Calculated properties

GePd4 (space group P-1, #2), He in an interstitial position (He_i) by DFT (r2SCAN) → binding energy of one added He atom -2.81 eV, volume that one added He atom takes up 11.7 Å³, change of the cell's net moment with one He atom added 0.00 μB
BaGa2Mg3 (space group C2/m, #12), He in an interstitial position (He_i) by DFT (r2SCAN) → binding energy of one added He atom -0.65 eV, volume that one added He atom takes up 4.7 Å³, change of the cell's net moment with one He atom added 0.00 μB
N4YZr3 (space group Pm-3m, #221), He in an interstitial position (He_i) by DFT (r2SCAN) → binding energy of one added He atom -3.64 eV, volume that one added He atom takes up 6.2 Å³, change of the cell's net moment with one He atom added 0.00 μB
ZrNbC2 (space group R-3m), interstitial He by DFT (r2SCAN) → binding energy of one added He atom -4.72 eV, volume that one added He atom takes up 5.1 Å³, change of the cell's net moment with one He atom added 0.00 μB
Hf4MgN5 (space group I4/m, #87), He in an interstitial position (He_i) by DFT (r2SCAN) → binding energy of one added He atom -4.09 eV, volume that one added He atom takes up 5.5 Å³, change of the cell's net moment with one He atom added 0.00 μB
HfZr5N4 (space group C2/m), interstitial He by DFT (r2SCAN) → binding energy of one added He atom -2.37 eV, volume that one added He atom takes up 4.5 Å³, change of the cell's net moment with one He atom added 0.00 μB
SrBiO3 (space group P21/c), interstitial He by DFT (r2SCAN) → binding energy of one added He atom -1.04 eV, volume that one added He atom takes up 3.5 Å³, change of the cell's net moment with one He atom added 0.00 μB
Ge3SiTi2 (space group C2221, #20), He in an interstitial position (He_i) by DFT (r2SCAN) → binding energy of one added He atom -3.47 eV, volume that one added He atom takes up 11.8 Å³, change of the cell's net moment with one He atom added 0.00 μB
NaCl-type BiSc, He in an interstitial position (He_i) by DFT (r2SCAN) (remark: in a cell of 16 atoms) → binding energy of one added He atom -1.91 eV, volume that one added He atom takes up 10.8 Å³
Ge3Ta5 (space group I4/mcm, #140), He in an interstitial position (He_i) by DFT (r2SCAN) → binding energy of one added He atom -3.74 eV, volume that one added He atom takes up 6.8 Å³, change of the cell's net moment with one He atom added 0.00 μB
ullmannite-type IrSbSe (space group P213), interstitial He by DFT (r2SCAN) (remark: in a cell of 12 atoms) → binding energy of one added He atom -2.07 eV, volume that one added He atom takes up 6.4 Å³
CHf2Sn MAX phase, He in an interstitial position (He_i) by DFT (r2SCAN) → binding energy of one added He atom -3.16 eV, volume that one added He atom takes up 6.4 Å³, change of the cell's net moment with one He atom added 0.00 μB
Nb2Mn3Al (space group P63/mmc), interstitial He by DFT (r2SCAN) → binding energy of one added He atom -3.27 eV, volume that one added He atom takes up 8.0 Å³, change of the cell's net moment with one He atom added 0.49 μB
Ga2MoO6 (space group P42/mnm, #136), He in an interstitial position (He_i) by DFT (r2SCAN) → binding energy of one added He atom -1.67 eV, volume that one added He atom takes up 7.6 Å³, change of the cell's net moment with one He atom added 0.00 μB
Ga2Sc (space group Imma, #74), He in an interstitial position (He_i) by DFT (r2SCAN) (remark: in a cell of 12 atoms) → binding energy of one added He atom -2.24 eV, volume that one added He atom takes up 13.0 Å³
D022 TiAl3 (space group I4/mmm), interstitial He by DFT (r2SCAN) → binding energy of one added He atom -3.49 eV, volume that one added He atom takes up 8.4 Å³, change of the cell's net moment with one He atom added 0.00 μB
MgSi (space group P21/m, #11), He in an interstitial position (He_i) by DFT (r2SCAN) → binding energy of one added He atom -1.59 eV, volume that one added He atom takes up 8.5 Å³, change of the cell's net moment with one He atom added 0.00 μB
MnP-type IrSi (space group Pnma), interstitial He by DFT (r2SCAN) → binding energy of one added He atom -3.37 eV, volume that one added He atom takes up 5.7 Å³, change of the cell's net moment with one He atom added 0.00 μB
AsCrTi (space group P-62m, #189), He in an interstitial position (He_i) by DFT (r2SCAN) → binding energy of one added He atom -3.06 eV, volume that one added He atom takes up 17.0 Å³, change of the cell's net moment with one He atom added 1.57 μB
CuGa5O8 (space group F-43m, #216), He in an interstitial position (He_i) by DFT (r2SCAN) → binding energy of one added He atom -1.39 eV, volume that one added He atom takes up 3.3 Å³, change of the cell's net moment with one He atom added 0.12 μB